First-principles data

Formula, Symmetry, Functional, Result
tetragonal LaRuSi₃, #107, "PBEsol, quasi-harmonic to first order", "αL (directional mean, 300 K, PBEsol) 8.5 ppm/°C; mean linear CTE (300–1000 K, PBEsol) 9.3 ppm/°C; PBEsol Grüneisen parameter γ at 300 K 1.49; (∂P/∂T)_V at 300 K from PBEsol 3.15 MPa/K"
Mg2Rh3Al2, P4/mmm, r2SCAN, formation energy per atom -0.9 eV/atom